DFT results

| formula | space group | case | measured | theory | remark | result |
|---|---|---|---|---|---|---|
| half-Heusler YNiSb | - | (001) plane strained biaxially by +1.6% | - | r²SCAN | doubtful: the gap is so narrow that the bands may be inverted | hole effective mass (harmonic mean over directions) 0.213 m_0 |
| Na₂AgP | Cmcm | - | - | r²SCAN | - | hole effective mass (harmonic mean over directions) 0.593 m_0 |
| NaBrI6 | R-3m | - | - | GGA-PBEsol | - | hole effective mass (harmonic mean over directions) 1.628 m_0; G_Hill 5.43 GPa; Young's modulus (Voigt–Reuss–Hill average) 14.40 GPa; elastic constant C11 20.30 GPa; elastic constant C12 7.30 GPa |
| NaNCO | Cmcm | at p = 8 GPa | - | HSE06+D3 | doubtful | hole effective mass (harmonic mean over directions) 2.933 m_0 |
| MgCd3SeTe3 | R3m | - | - | DFT-LDA | - | hole effective mass (harmonic mean over directions) 0.197 m_0 |
| KLaI₄ | P4/mmm | - | - | r²SCAN | - | hole effective mass (harmonic mean over directions) 0.699 m_0; G_Hill 8.07 GPa; Young's modulus (Voigt–Reuss–Hill average) 21.32 GPa; elastic constant C11 38.08 GPa; elastic constant C12 26.67 GPa; elastic constant C13 7.46 GPa |
| KBa2BiO5 | Immm | -1% biaxial strain in the (010) plane | - | DFT-LDA | doubtful | hole effective mass (harmonic mean over directions) 1.716 m_0 |
| GaAl4As5 | I-4m2 | +2% uniaxial strain along [110], other dimensions held | - | r²SCAN+rVV10 | - | hole effective mass (harmonic mean over directions) 0.240 m_0 |
| CaSnC₂O₆ | R3̄ | +3% biaxial (0001) strain at constant perpendicular cell length | - | DFT-LDA | - | hole effective mass (harmonic mean over directions) 2.401 m_0; energy relative to the unstrained structure 15.65 meV/atom; mean in-plane normal stress in the tension-positive convention 6.244 GPa |
| NaInHfF₆ | P312 | (101̄0) plane strained biaxially by +2% | - | GLLB-SC | doubtful | hole effective mass (harmonic mean over directions) 2.468 m_0 |
| Cd₅BeS₅Se | Cm | - | - | DFT-LDA | - | hole effective mass (harmonic mean over directions) 0.327 m_0 |
| RbFeF₆ | R3̄m | - | - | GGA-PBEsol | - | hole effective mass (harmonic mean over directions) 4.299 m_0; G_Hill 6.73 GPa; Young's modulus (Voigt–Reuss–Hill average) 17.72 GPa; elastic constant C11 28.67 GPa; elastic constant C12 12.32 GPa; elastic constant C13 6.74 GPa |
| C₆H₁₂N₂PdS₄ | P1̄ | - | - | r²SCAN+D3(BJ) | - | hole effective mass (harmonic mean over directions) 2.440 m_0 |
| RbLiMoO4 | P31c | -0.5% biaxial strain in the (0001) plane | - | GGA-PBEsol | doubtful | hole effective mass (harmonic mean over directions) 3.638 m_0 |
| SrGaTaO5 | C2/c | - | - | r²SCAN | - | hole effective mass (harmonic mean over directions) 2.567 m_0 |
| PbSnSe₂ | Amm2 | - | - | DFT-LDA | doubtful: the gap is so narrow that the bands may be inverted | hole effective mass (harmonic mean over directions) 0.074 m_0 |
| C₄H₆ | C2/m | - | - | HSE06+D3(BJ) | doubtful | hole effective mass (harmonic mean over directions) 1.283 m_0 |
| LaHI2 | R3m | - | - | rVV10+SOC | - | hole effective mass (harmonic mean over directions) 6.400 m_0 |
| Cs₃Ag₂Cl₃IBr | I4̄m2 | - | - | r²SCAN | - | hole effective mass (harmonic mean over directions) 0.785 m_0 |
| C₄H₄GaI₃N₂ | P1̄ | (010) plane strained biaxially by -1.2% | - | HSE06+D3(BJ) | doubtful | hole effective mass (harmonic mean over directions) 1.792 m_0 |
| PdS₆Br₂ | P1̄ | [001] axis strained uniaxially by -0.5% | - | DFT-LDA | - | hole effective mass (harmonic mean over directions) 1.313 m_0 |
| ScSbSe3 | Cc | - | - | DFT-LDA | - | hole effective mass (harmonic mean over directions) 0.408 m_0 |
| Sr₂CaB₂Se₆ | C2/m | constrained to the Ba₂CaB₂Se₆ lattice | - | GLLB-SC | - | hole effective mass (harmonic mean over directions) 0.753 m_0 |
| CsGeSbI₆ | P3̄1c | - | - | r²SCAN | - | hole effective mass (harmonic mean over directions) 4.626 m_0; configurational energy (P312 ordering taken as zero) -0.017 meV/atom |
| SnSi₄O₉ | C2 | at p = 3 GPa | - | r²SCAN | doubtful | hole effective mass (harmonic mean over directions) 2.719 m_0 |
| KAu₂P | I4̄2d | (001) plane strained biaxially by -1.5% | - | vdW-DF-C09 | - | hole effective mass (harmonic mean over directions) 0.235 m_0 |
| alpha-As2Te3 | C2/m | +1.5% shear strain between [001] and [010] | unstrained As2Te3 (C2/m): hole mass 0.5 m_e | rev-vdW-DF2 | - | hole effective mass (harmonic mean over directions) 0.128 m_0; energy relative to the unstrained structure 0.800 meV/atom; τ 0.594 GPa |
| C7H3ClN2O2 | P-1 | at 3 GPa | - | rVV10 | doubtful | hole effective mass (harmonic mean over directions) 2.958 m_0 |
| Sr₂ZrHfO₆ | Fm3̄m | constrained to the Sr₂ZrTiO₆ lattice | - | mTASK | doubtful | hole effective mass (harmonic mean over directions) 1.239 m_0 |
| AgGaSTe | Ima2 | at p = 4.5 GPa | - | GGA-PBEsol | doubtful: the gap is so narrow that the bands may be inverted | hole effective mass (harmonic mean over directions) 0.594 m_0 |
| SrCaCu₂F₈ | I422 | - | - | GGA-PBEsol | doubtful | hole effective mass (harmonic mean over directions) 2.634 m_0 |
| demicheleite-(Br) (BiSBr) | - | - | - | DFT-LDA | - | hole effective mass (harmonic mean over directions) 0.673 m_0 |